compound & space group & system & functional & remark & result \\
\hline
Zn$_{3}$Mo$_{2}$O$_{9}$ (zinc molybdenum oxide) & P2$_{1}$/m & Bi-for-Zn substitution (site 2 of 3), 1-in-6 replacement & r2SCAN+D3(BJ) & - & net spin moment of the cell 1 μB \\
InSiTe3 & P-31m & W substituting for Te, 1 in 18 & mBJ & doubtful: the moment doesn't fit the electron count, so bands are partly filled on this k-mesh & net spin moment of the cell 0.795 μB; largest spin moment on one atom 0.843 μB \\
CrAuF$_{6}$ (chromium gold fluoride) & R$\bar{3}$ & Cd-for-Cr substitution, 1-in-4 replacement & PBEsol & - & net spin moment of the cell 6 μB; largest spin moment on one atom 1.578 μB \\
SiO$_{2}$ & Cc & Br-for-O substitution (site 2 of 4), 1-in-24 replacement & r2SCAN+D3(BJ)-ATM & - & net spin moment of the cell 1 μB; largest spin moment on one atom 0.139 μB \\
Ba$_{3}$SrTa$_{2}$O$_{9}$ (barium strontium tantalum oxide) & P$\bar{3}$m1 & Cs-for-Ba substitution (12-fold site), x_Cs = 16.7% & PBEsol & - & net spin moment of the cell 0.989 μB; largest spin moment on one atom 0.094 μB \\
Lu$_{2}$MnSe$_{4}$ (lutetium manganese selenide) & I4$_{1}$/amd & Hf-for-Lu substitution, 1-in-8 replacement & r²SCAN & doubtful: the moment doesn't fit the electron count, so bands are partly filled on this k-mesh & net spin moment of the cell 19.12 μB; largest spin moment on one atom 4.448 μB \\
Al$_{6}$C$_{3}$N$_{2}$ & R$\bar{3}$m & Pb-for-Al substitution (next to 3 C), 1-in-18 replacement & PBEsol & doubtful: the moment doesn't fit the electron count, so bands are partly filled on this k-mesh & net spin moment of the cell 0.562 μB; largest spin moment on one atom 0.017 μB \\
beta-Sr$_{2}$SiO$_{4}$ & - & Re-for-Sr substitution (17-fold site), 1-in-16 replacement & PBEsol & - & net spin moment of the cell 3 μB \\
Mg$_{3}$Zn$_{5}$O$_{8}$ (magnesium zinc oxide) & R3m & neutral Zn monovacancy (site 2 of 5), 48-atom simulation cell & WC & - & net spin moment of the cell 1.965 μB; largest spin moment on one atom 0.407 μB \\
TiI2O7 & No. 36 & neutral V_{I}, 40-atom simulation cell & r²SCAN & - & net spin moment of the cell 1 μB; largest spin moment on one atom 0.331 μB \\
Ca2Ni2OF11 & P1 & far pair & r2SCAN+rVV10 & - & net spin moment of the cell 2 μB; largest spin moment on one atom 0.855 μB; interaction energy of the pair (negative for attraction) 0.001 eV \\
Sc$_{2}$InGaN$_{4}$ (scandium indium gallium nitride) & R3m & neutral Ga monovacancy, 32-atom simulation cell & r2SCAN+D3(BJ)-ATM & doubtful: the moment doesn't fit the electron count, so bands are partly filled on this k-mesh & net spin moment of the cell 2.389 μB; largest spin moment on one atom 0.528 μB \\
galena (PbS) & Fm-3m & Rh substituting for Pb, 1 in 16 & WC & doubtful & net spin moment of the cell 0.997 μB; largest spin moment on one atom 0.359 μB \\
Sc$_{6}$RuCo intermetallic & I4/mmm & neutral Co monovacancy, 32-atom simulation cell & r²SCAN & doubtful & net spin moment of the cell 10.1 μB \\
Mg$_{2}$C$_{3}$ (magnesium carbide) & Pnnm & Ag-for-Mg substitution, 1-in-16 replacement & optB88-vdW & doubtful: the moment doesn't fit the electron count, so bands are partly filled on this k-mesh & net spin moment of the cell 0.744 μB; largest spin moment on one atom 0.064 μB \\
Rb$_{2}$CuBr$_{3}$ (rubidium copper bromide) & Pnma & S-for-Br substitution (site 1 of 3), 1-in-24 replacement & r2SCAN+D3(BJ)-ATM & - & net spin moment of the cell 0.985 μB; largest spin moment on one atom 0.316 μB \\